Calculated properties

r2SCAN+U+rVV10 gives BaDyFe4O7 in P1 (remark: 4f moments left out; the magnetic order is undecided) a magnetic moment per atom of 0.08 Bohr magnetons per atom.

r2SCAN+D4 predicts that I-Cu2WS4 has a bulk modulus B of 30 GPa.

r²SCAN predicts that monoclinic Cs2Se2O7(001) surface in C2/c has a surface energy γ of 0.17 J/m².

r²SCAN predicts that orthorhombic TiTcO4 in Cmmm has a highest magnetic moment on any atom of 1.61 μB, a μ0M of 0.00 T and an energy advantage of parallel spin alignment over the best alternative arrangement of -97 meV per magnetic atom.

r²SCAN predicts that monoclinic NaSmUO5 in P21/c (remark: 4f moments left out) has a magnetic moment per atom of 0.00 Bohr magnetons per atom.

r2SCAN+rVV10 gives orthorhombic RePdP2 in Pnnm a mass density of 9.50 g/cm3, an energy above the convex hull of competing phases of 126 meV atom⁻¹, a cohesive energy of the solid of 5.23 eV per atom and a DOS(EF) of 0.26 per eV per atom.

r2SCAN+rVV10 predicts that monoclinic BiAuO(SO4) in C2/m has an enthalpy of formation of -1.15 eV per atom.

r²SCAN predicts that triclinic Cu3VO6 in P-1 has a mass density of 4.71 g/cm3, an energy above the convex hull of competing phases of 14 meV atom⁻¹ and a cohesive energy of the solid of 4.68 eV per atom.